First-principles data

crystal & system & theory & enthalpy of mixing from the two-dimensional end members WMoS$_3$Se and WMoTe$_3$Se of the same structure type [meV/atom] \\
\hline
MoWTeS$_2$Se & sheet & Stillinger-Weber (force field) & 24.36 \\